DFT results

Within BLYP, a Ge-for-Ta substitution (site 1 of 2) in beta-BiTaO4 (1 out of 4) (remark: doubtful: it includes the strain energy of another functional's geometry) is found to have a substitution energy E_sub of 8.19 eV.

Within DFT (LDA), Sb substituting for Te (site 4 of 4) in Hg3Zn5S4Te4 (Pm) (1 in 8) (remark: doubtful: it includes the strain energy of another functional's geometry) is found to have a substitution energy E_sub of 1.23 eV.

Within DFT-r2SCAN, an Au-for-Rh substitution in cubic ZrRh3B (Pm-3m) (1 out of 24) is found to have a substitution energy E_sub of 2.71 eV.

Ag substituting for Mg in geikielite (MgTiO3) (R-3) (1 in 8) was studied in DFT-HSE06 (remark: doubtful: it includes the strain energy of another functional's geometry), where its substitution energy E_sub equals 7.09 eV.